With r²SCAN, we obtain for Y6WO12 (space group R-3) a ∂P_a/∂T at constant strain at 300 K of 3.8 MPa/K, a compressive thermal stress along b per unit temperature rise in a fixed cell at 300 K of 3.8 MPa/K and a c-axis thermal pressure coefficient at 300 K of 3.5 MPa/K.